First-principles data

C7H5As (Pc) by HSE06+D3 → theoretical minimum direct band gap 3.737 eV